Computed values

Compound & Symmetry & Functional & Remark & Hole effective mass (harmonic mean over directions) [m0] \\
\hline
Sn3ZnO4 & P4mm, tetragonal & rVV10 & doubtful & 0.913 \\